Simulation summary

Crystal  System  Method  Shortest Ag-Ru distance from the solute [Å]  Bader charge of the Ag solute [e]  Voronoi volume of the Ag solute [Å³]
silver at the (112̄3)[11̄00] symmetric tilt grain boundary in hcp ruthenium  most stable site, one solute atom per 0.83 nm²  r2SCAN  2.73  -0.07  16.2